orthorhombic CuAlH4 (space group Cmmm, no. 65) | PBE+D3(BJ) | mass density 3.300 g/cm³ | mean nearest-neighbour (NN) spacing 1.770 Å | a 5.895 Å | b-axis length 6.080 Å | lattice constant c 2.655 Å | average distance from the H site to its first coordination shell 1.773 Å
MnMgC2O6 (space group R-3) | PBE | mass density 3.283 g/cm³ | mean nearest-neighbour (NN) spacing 1.473 Å | a 4.749 Å | lattice constant c 15.48 Å | mean distance d_avg of the 6 nearest atoms from the Mg site 2.118 Å